When dilute-limit Ga incorporation in zirconium digermanide (Fddd) is calculated with r2SCAN, the heat of solution of Ga on Ge's site is 0.17 eV, the heat of solution of Ga on Ge's site at saturation is 0.82 eV and the change of volume by one atom of Ga on Ge's site is 1.2 Å³.